RuIrPd2 [R3m] / DFT-r2SCAN / unscreened Drude plasma energy: 6.49 eV / lowest unscreened intraband plasma energy over electric-field directions: 5.87 eV / plasmonic figure of merit −ε′/ε″ at 633 nm: 0.49 / fraction of incident sunlight absorbed by an opaque specimen: 25 % / visible light transmittance of a 10 nm film: 12 % / energy width ΔE of the hyperbolic window: 0.00 eV
CoGeS [P21/c] / DFT-r2SCAN / average Bader volume per Co atom: 10.8 Å^3 / average Bader volume per Ge atom: 15.2 Å^3 / average Bader volume per S atom: 16.9 Å^3
Tl2UO2F4 [C2/m] / r²SCAN+rVV10 / average Bader volume per Tl atom: 26.7 Å^3 / average Bader volume per U atom: 14.5 Å^3 / average Bader volume per O atom: 15.2 Å^3 / average Bader volume per F atom: 14.3 Å^3
ReB2-type tungsten diboride / DFT-r2SCAN / average W Bader charge: 1.01 e / average B Bader charge: -0.50 e